First-principles data

| crystal | symmetry | system | functional | volume per atom [Å³ per atom] |
|---|---|---|---|---|
| B2 IrAl | Pm-3m | - | MS2 | 13.4 |
| TaCoAg2Al4 | P4/mmm | - | DFT (LDA) | 14.7 |
| Zr-Zn-Ga compound Zr2Zn3Ga | Fmmm | - | MACE-MPA-0 (machine-learned potential) | 17.4 |
| Pb6SnO8 | Fm-3m | - | SevenNet-0 (machine-learned potential) | 18.6 |
| Na2SrSe2 (sodium strontium selenide) | P-3m1 | biaxially strained by +2% in the (11-20) plane | DFT-HSE06 | 28.5 |
| KPbTa2O6 | Fm-3m | +1% uniaxial strain along [110] | DFT-PBEsol | 13.0 |
| ordered Mg0.25Cd0.75Te0.25Se0.75 | R3m | - | DFT-HSE06 | 29.9 |
| Y-Co-Zn-Al compound Y3CoZn2Al3 | P-62m | - | DFT-PBEsol | 18.9 |
| C2CuN2Se2 | C2/m | at 2 GPa | DFT (LDA) | 15.5 |
| Ru-Ni-Cu compound RuNi5Cu4 | P4/mmm | - | PET-OMat-S (machine-learned potential) | 11.5 |
| TiPtS2Te2 | P2/m | - | rev-vdW-DF2 | 22.9 |
| Au-Pd compound AuPd4 | I4/mmm | - | DFT-HSE06 | 15.5 |